Calculated properties

| compound | space group | system | functional | remark | result |
|---|---|---|---|---|---|
| Cd4 Hg1 Te6 Zn1 | #8 | neutral tellurium-site vacancy (site 4 of 6), 36-atom host supercell, chemical potentials taken from the elemental phases | HSE06 | doubtful: it includes the strain energy of another functional's geometry | defect formation enthalpy ΔH_f 2.14 eV |
| La1 Ni1 P2 Sc1 | #186 | neutral nickel-site vacancy, 30-atom host supercell, chemical potentials taken from the elemental phases | PBEsol | - | defect formation enthalpy ΔH_f 1.38 eV |
| Pd1 Pt1 Sc2 | #123 | manganese-on-scandium substitution, sublattice concentration 1/16 | r2SCAN+rVV10 | - | DOS near E_F (about ±0.4 eV) 0.574 states/eV per atom; spin polarisation in the vicinity of the Fermi level -1.22 %; total spin magnetic moment of the cell 4.765 μB; max. atomic spin moment m_s 4.385 μB |
| Mo2 S8 W1 Zr1 | #156 | indium-on-molybdenum substitution (site 2 of 2), sublattice concentration 1/8 | r2SCAN | doubtful: it includes the strain energy of another functional's geometry | substitution energy E_sub 4.64 eV |